1. Au9 Cu1 Ni2 [Cmmm, no. 65]: HSE06 electronic DOS in a window of about ±0.4 eV centered on the Fermi energy 0.312 states/eV per atom
2. B1 Pd2 [I4/mcm, no. 140]: HSE06 electronic DOS in a window of about ±0.4 eV centered on the Fermi energy 0.296 states/eV per atom
3. Co [P4132], -3.6% biaxial strain in the (001) plane, other dimensions held: HISS electronic DOS in a window of about ±0.4 eV centered on the Fermi energy 0.205 states/eV per atom, spin polarization ratio near the Fermi energy -20.82 %, maximum spin magnetic moment on a single atom 2.006 μ_B; vs measured: unstrained Co (P63/mmc): ordered moment = 1.72 μB (for Co, 0 K, neutron diffraction)
4. Ag1 Al1 La4 Zn2 [C2/m, no. 12], C2/m ordering: HSE06 electronic DOS in a window of about ±0.4 eV centered on the Fermi energy 0.732 states/eV per atom
5. Al5 Zn1 [Pmma, no. 51]: r²SCAN+SOC electronic DOS in a window of about ±0.4 eV centered on the Fermi energy 0.351 states/eV per atom
6. Cu2 Fe1 Pd8 [C2/m, no. 12], (001) plane strained biaxially by -1%: PBEsol electronic DOS in a window of about ±0.4 eV centered on the Fermi energy 0.991 states/eV per atom, spin polarization ratio near the Fermi energy -17.09 %, maximum spin magnetic moment on a single atom 3.335 μ_B, energy difference ΔE with respect to the unstrained lattice 2.465 meV per atom, mean in-plane stress (negative in compression) -2.974 GPa
7. Bi2 Pd1 U1 [P4/nmm, no. 129]: LDA (VWN) electronic DOS in a window of about ±0.4 eV centered on the Fermi energy 1.972 states/eV per atom, maximum spin magnetic moment on a single atom 1.985 μ_B
8. Fe5 Hf4 Nb1 [P4/mmm, no. 123], AFM, alternating (110) planes: MGGAC electronic DOS in a window of about ±0.4 eV centered on the Fermi energy 0.474 states/eV per atom, maximum spin magnetic moment on a single atom 1.016 μ_B
9. Co1 Cu1 O4 [I41md, no. 109], at 12 GPa: LDA electronic DOS in a window of about ±0.4 eV centered on the Fermi energy 0.758 states/eV per atom, spin polarization ratio near the Fermi energy -5.22 %, maximum spin magnetic moment on a single atom 0.786 μ_B
10. Fe1 Ir1 N4 [P21212, no. 18]: vdW-DF2 electronic DOS in a window of about ±0.4 eV centered on the Fermi energy 0.456 states/eV per atom
11. Nb2Co3Si [P63/mmc]: HSE12s electronic DOS in a window of about ±0.4 eV centered on the Fermi energy 0.595 states/eV per atom
12. Hf4Pt4Zn3Cd [P-1]: AM05 electronic DOS in a window of about ±0.4 eV centered on the Fermi energy 0.415 states/eV per atom